an O vacancy with added H near the interface of amorphous HfO2 on amorphous Al2O3 (0.1 Å into the amorphous Al2O3 from interface 1) was studied in HSE06 (remark: one site in one model), where its length of the H atom's shortest bond, to Hf (charge state -1) equals 1.936 Å and its intrinsic atomic orbital (IAO) charge of the H atom (charge state -1) equals -0.24 e.